Simulation summary

Compound; Space group; Theory; Shortest Fe–O distance [angstrom]; Shortest Fe–F distance [angstrom]
Fe5O2F8; P21/c; r²SCAN+U; 1.83; 1.98